Computed values

Formula	Symmetry	Functional	Remark	E_form [eV per atom]
Lu2Mn3NiGa4	C222	LDA	not the ground state; doubtful: it includes the strain energy of another functional's geometry	-0.2